DFT results

| Crystal | Symmetry | Method | Result |
|---|---|---|---|
| intermetallic RuIrCuZn | F-43m, cubic | r²SCAN | volume per atom 13.4 Å³/atom |
| YAuCu4 | F-43m | GGA-PBEsol | lowest ω<sub>opt</sub>(Γ) (< 0 if imaginary) 92.42 cm⁻¹ |
| Nb4Zn3 | P6/mmm | mBEEF | ΔE<sub>f</sub> -0.12 eV/atom |
| Ba2CdS3 | P-3m1 | GGA-PBEsol | ΔE<sub>f</sub> -1.56 eV/atom |